HSE06 hybrid DFT gives W_Ga+H near the a-SiO2/a-InGaZnO4 interface (model 2) (1.8 Å deep in a-InGaZnO4, measured from interface 1) (remark: one site in one model; shallow levels aren't counted; the passivant doesn't stay bonded at the defect; includes a wider rearrangement of the stack) a stable charge state across the a-InGaZnO4 band gap of 4 e.

r2SCAN meta-GGA gives substitutional Si on an Al site near the amorphous Al2O3/amorphous InGaZnO4 interface (interface 2, depth 0.5 Å into a-Al2O3, 4 oxygen neighbors) (remark: one site in one model; shallow levels aren't counted) a stable charge state across the a-InGaZnO4 band gap of 1 e.